Crystal & Space group & Theory & Volume per atom [Å³ per atom] \\
\hline
Pb2TaO4 & I4/mmm & DFT (PBEsol) & 15 \\
ordered Cs2Sr0.5Ca0.5MgBi2 & #40 & DFT (r2SCAN) & 43 \\